Crystal	Symmetry	System	Theory	Remark	Result
AgPS	Pnma, no. 62	-	r2SCAN	-	calculated Kane energy EP of the lowest direct interband transition 0.00 eV
Mg3Ba2H10	C2/m, no. 12	-	r2SCAN	-	calculated Kane energy EP of the lowest direct interband transition 0.71 eV
brookite (titanium dioxide)	-	-	r2SCAN	-	calculated Kane energy EP of the lowest direct interband transition 0.00 eV
KPt2S3	R-3m	gap: HSE06, wavelength: 1550, thickness: 500	r2SCAN	-	calculated Kane energy EP of the lowest direct interband transition 0.32 eV
Ni2V4O9	Cc	-	r2SCAN+U	-	calculated Kane energy EP of the lowest direct interband transition 0.02 eV; calculated absorption onset relative to the band gap 0.03 eV; double refraction for 589 nm light 0.191; real part of the complex refractive index at 589 nm 2.20
Bi2MgSnO6	R3	gap: HSE06, wavelength: 589, thickness: 500	r2SCAN	-	calculated Kane energy EP of the lowest direct interband transition 1.80 eV
Nb6Mn3O11	P-3m1, no. 164	gap: HSE06, wavelength: 589, thickness: 500	r2SCAN+U	-	calculated Kane energy EP of the lowest direct interband transition 0.00 eV
V2CuBaO7	Pnma, no. 62	-	r2SCAN+U	-	calculated Kane energy EP of the lowest direct interband transition 0.00 eV; calculated absorption onset relative to the band gap 0.39 eV; double refraction for 589 nm light 0.130; real part of the complex refractive index at 589 nm 2.29
Cu5V2O10	P21/c	gap: HSE06, wavelength: 589, thickness: 30	r2SCAN+U	-	calculated Kane energy EP of the lowest direct interband transition 0.02 eV
NdCu3Fe4O12	Im-3	gap: HSE06, wavelength: 589, thickness: 30	r2SCAN+U	4f levels left out	calculated Kane energy EP of the lowest direct interband transition 0.21 eV
YGaN2	Pna21	-	r2SCAN	-	calculated Kane energy EP of the lowest direct interband transition 0.00 eV
cubic barium zirconate	Pm-3m, no. 221	gap: HSE06, wavelength: 589, thickness: 500	r2SCAN	-	calculated Kane energy EP of the lowest direct interband transition 0.78 eV
ordered Sr0.5Ca0.5CdO2	Cmmm, no. 65	-	r2SCAN	-	calculated Kane energy EP of the lowest direct interband transition 0.00 eV
Ta2O5	Pmmn	gap: HSE06, wavelength: 589, thickness: 500	r2SCAN	-	calculated Kane energy EP of the lowest direct interband transition 0.00 eV
Sc7V9O24	P1	-	r2SCAN+U	-	calculated Kane energy EP of the lowest direct interband transition 0.01 eV; calculated absorption onset relative to the band gap 0.17 eV; double refraction for 589 nm light 0.068; real part of the complex refractive index at 589 nm 2.22
Zn2PN3	Cmc21	gap: HSE06, wavelength: 589, thickness: 500	r2SCAN	-	calculated Kane energy EP of the lowest direct interband transition 2.26 eV